Calculated properties

Compound; Symmetry; Case; Theory; Remark; Result
HfSiO4; I41/amd; B on Si's site next to F on O's site, charge +1, spin 1/2, about Cs symmetry, nucleus: Si with 4 O at 1.62 to 1.63 Å, 3.2 Å from the atom with the most spin; HSE06; the isotropic part lacks core polarization; "²⁹Si principal hyperfine coupling constant (smallest in magnitude) 0.69 MHz; median-magnitude eigenvalue of A(²⁹Si) 1.66 MHz; silicon-29 hyperfine interaction along the principal axis of strongest coupling 1.78 MHz"
fluorinated m-HfO₂(1̄11), F areal density 18.3 × 10¹⁴ cm⁻²; -; ligand transfer F* + In(CH3)3 → CH3* + InF(CH3)2, which hands CH3 to a top Hf atom (originally bonded to 5 F and 3 O), 1.31 nm² cell; ωB97M-V//r2SCAN+rVV10; "not checked against measurements; the starting site has a lower form; the surface is metastable, as it has a lower form"; "most strongly bound state energy found, relative to the isolated reactants -1.50 eV; energy of the separated products relative to the most strongly bound state found 2.54 eV"
GaF₃(011̄2) with a single GaF₃ unit added; -; reaction GaI* + F* + HI(g) → GaI2* + HF(g) at the added Ga atom (originally bonded to 6 F), 2.01 nm² cell; HSE06-D3(BJ)//r2SCAN+rVV10; not checked against measurements; reaction energy of the ligand uptake step -0.57 eV
excess In atom in non-crystalline TiO₂; -; charge +3, mean over cells; r2SCAN; a learned potential made the glass; "Bader net charge q_B of In at the initial site of the migration path 2.01 e; total spin magnetic moment at the initial NEB endpoint 0.0 μ_B; nearest-neighbour distance of In in the initial state of migration 2.04 angstrom; E_strain(IS) of the amorphous host, migration 3.01 eV"
hydroxylated monoclinic ZrO₂(001), with 7.5 bridging OH per nm²; -; reaction O-H* + InMe3 → O-InMe2* + CH4 (first ligand exchange), 1.07 nm² cell; r2SCAN+rVV10; -; newly formed In–O bond distance in the final state 2.15 angstrom
amorphous In-Ga-Zn-O (In:Ga:Zn = 2:3:1); -; "In atom (bonded to 5 O; to 6 O without the defect; 2.43 Å from the defect) at an O vacancy holding one H (charge +1; as H on metal; the missing O was bonded to 1 In, 1 Ga and 2 Zn; nearest metals Zn at 1.9 Å, Zn at 2.0 Å, Ga at 2.1 Å, In at 2.4 Å and In at 3.3 Å)"; r2SCAN; "such values missed their lab check, which had only other elements; a learned potential made the glass"; "indium-115 quadrupolar coupling C_Q -417 MHz; η (EFG) 0.87"
interstitial H near the interface of pseudomorphic In0.5Ga0.5P on GaAs(001); -; 7.1 Å into the GaAs from interface 1, bonded to 1 As + 1 Ga at charge +1, bonded to 1 Ga at charge -1; TASK; "one site in one model; the same calculation in HSE06 missed its lab check"; +1/-1 trap level above the GaAs valence band edge 0.77 eV
OH-terminated α-cristobalite SiO₂(101) with 4.9 single Si-OH groups per nm²; -; "band of the rock of CH3 bonded to C (mixed with the N-C stretch of CH2 bonded to C and N; C-C stretch of CH3 bonded to C; the 2nd highest in wavenumber of 3 such; one mode per cell) at the reacting site after the step O-H* + Hf(NEtMe)4 → O-Hf(NEtMe)3* + HNEtMe, 1.6 nm² cell"; rev-vdW-DF2; "such values missed their lab check in r2SCAN+rVV10; the product may have lower forms"; band position (harmonic approximation) 873 1/cm
wurtzite GaN; P63mc; Be on Ga's site next to a vacancy of Ga, net spin 2 μB at charge +2 and 1 μB at charge +1; HISS; "the same atoms are lower as another defect; such values missed their lab check"; "reorganization energy in charge state +2, from the optimized geometry of charge state +1 0.76 eV; Huang–Rhys factor for lattice relaxation after the charge-state change +1 → +2, evaluated in charge state +2 18; effective phonon frequency ħΩ for charge state +2 in the +2/+1 configuration coordinate diagram 37 meV; reorganization energy in charge state +1, from the optimized geometry of charge state +2 0.77 eV; Huang–Rhys factor for lattice relaxation after the charge-state change +2 → +1, evaluated in charge state +1 18; effective phonon frequency ħΩ for charge state +1 in the +2/+1 configuration coordinate diagram 38 meV"
isolated Nb adatom at the A step of stepped Ru(0001) (square microfacet); -; -; transition-state theory on r2SCAN+rVV10 with PBEsol's prefactor; "this method missed its lab check on barriers; the slab's magnetism may be an artefact"; "single-path rate of terrace migration by hopping at 25 °C 22000 s⁻¹; single-path rate of terrace migration by hopping at 100 °C 930000 s⁻¹; single-path rate of terrace migration by hopping at 250 °C 6.7e+07 s⁻¹; single-path rate of terrace migration by hopping at 400 °C 7.1e+08 s⁻¹"
Ni(111) (clean surface); -; ordered monolayer of the alkyne C12H5F17 (R-C≡CH → RCC* + ½ H2, R = 1H,1H,2H,2H-perfluorodecyl), 2.4 molecules per nm², 1 per cell; rev-vdW-DF2; "not checked against measurements; uncertain by about 0.2 μB"; adsorption-induced change in the spin magnetic moment of the ferromagnetic slab -1.4 μB per molecule
amorphous InGaZnO₄ with 6.9 OH/nm²; -; gain peak (mostly the wag of CH2 bonded to C and Zn) in the infrared difference spectrum (after less before, reacting groups only, field normal to the surface, 20 cm-1 line width) of the step O-H* + ZnEt2 → O-ZnEt* + C2H6, 1.2 nm² cell; r2SCAN+rVV10; "not checked against measurements; one small patch, and a learned potential made the glass; noisy force constants; the product may have lower forms"; height-matched single-line IR intensity gained per simulation cell 11 km/mol
Ti₂AlC; P6₃/mmc, #194; interstitial Pd diffusion; RPBE on r2SCAN geometries; not checked against measurements; "activation energy for migration within the (001) plane 0.44 eV; E_m (3D), upper bound 7.29 eV; dissolution energy of Pd at the rate-limiting saddle point (reference: bulk palladium) 0.28 eV"
amorphous In-Ga oxide (In:Ga = 1:1); -; O atom (bonded to 3 In at 2.07 to 2.29 Å), defect-free, quenched sample 5; LAK on r2SCAN geometries; "such values missed their lab check; a learned potential made the glass"; NQCC C_Q for ¹⁷O 3.52 MHz
reaction Ni(CH2CHCH2)(Cp)* → Ni(CH2CHCH2)* + (Cp)* on Ni-terminated δ-Ni2Si(100) (axes b < a < c) precovered with 1.9 CH2CHCH2 per nm²; -; 1.05 nm² cell; RPBE//rev-vdW-DF2; the layer rearranges into a higher form than its reference, and a lower one may exist; transition-state energy referenced to the vapor-phase reactant 0.71 eV
clean anatase TiO₂(101); -; "F atom (bonded to Si, and to Ti of the surface; one of 2 alike) of intact adsorbed SiF4, coverage 0.86 per nm²"; r2SCAN ΔSCF on r2SCAN+rVV10 geometries; "not checked against measurements; at best metastable, as a reacted form is lower"; "F 1s XPS chemical shift referenced to the F atom bonded to Si in the free SiF₄ molecule -3.23 eV; F 1s binding-energy shift excluding final-state relaxation, relative to F bound to Si in gaseous SiF₄ -0.87 eV; F 1s core-level shift minus its initial-state part, relative to F bonded to Si in gas-phase SiF₄ -2.36 eV"